First-principles data

formula & symmetry & system & theory & calculated max. energy gap near E_F [eV] & calculated energy separation between the highest filled and lowest empty states [eV] \\
\hline
monoclinic ordered Ge0.25Si0.75O2 & C2, #5 & Sn_Si defect (site 1 of 2), 1 out of 6 & HSE06@PBE & 5.921 & 5.921 \\